Calculations on Ca4SiN4 (P21/c) with r2SCAN yield a calculated density of 3.04 g/cm3, a decomposition energy (negative if stable) of -8 meV per atom and a cohesive energy of the solid of 4.83 eV per atom. Calculations on Ba$_4$SnO$_6$ (R-3c) with r2SCAN yield a formation energy of -2.6 eV per atom. Calculations on LiInGe$_2$O$_6$ (C2/c) with G0W0 from r2SCAN yield a calculated minimum direct G0W0 band gap without excitonic effects of 5.51 eV. Calculations on Ba3SiO (Pnma) with r2SCAN yield a formation energy of -1.4 eV per atom. Calculations on Bi2TeSe2 (Pnma) with HSE06, on the structure from r2SCAN+rVV10, of the electrons alone, at long wavelengths yield a HSE06 birefringence of 0.974 and a refractive index n (HSE06) of 3.921. Calculations on AgIn$_3$P$_2$Te$_2$ (P-4m2) (temperature: 300) with Boltzmann equation in PBEsol (remark: without scattering by electrons) yield an isotropic average of κ$_{ph}$ at T = 300 K from the Peierls-Boltzmann equation at the PBEsol level of 2.79 W m-1 K-1, a phonon thermal conductivity κ$_{ph}$ in the direction where it is lowest, from the Boltzmann equation with the PBEsol functional at 300 K of 1.63 W m-1 K-1 and a ratio of κ$_{ph}$ in the most conductive direction to that in the least conductive (300 K, Boltzmann equation, PBEsol) of 2.06. Calculations on a (001)-oriented CaSn$_2$O$_4$ surface (Imma) with r2SCAN yield a surface energy per unit area of 0.8 J m-2. Calculations on dmitryivanovite (CaAl$_2$O$_4$) with r2SCANh yield a static dielectric constant ε$_0$ of 9.